{"formula": "Ir(111), with a quarter layer of O in fcc hollows (2×2)", "case": "surface Ir atom (bonded to 9 Ir, and to Si of the adsorbate; 1.2 Å below the adsorbate-free surface's top heavy atom) beside reacted SiH2Cl2 (split into ClHSi (on Ir and O), OH (with O from the slab, with no bond to the surface) and Cl (on Ir)), coverage 0.98 per nm²", "xc": "r2SCAN ΔSCF on r2SCAN+rVV10 geometries", "remark": "its lab check passed, but had no case like this; other products may be lower", "core-level Ir 4f7/2 binding energy (from the Fermi level, calibrated to one measured line) [eV]": 60.56, "core-level Ir 4f7/2 binding-energy shift (relative to the substrate's own line) [eV]": -0.25, "initial-state part of the Ir 4f7/2 shift (relative to the substrate's own line) [eV]": -0.46, "final-state (screening) part of the Ir 4f7/2 shift (relative to the substrate's own line) [eV]": 0.21}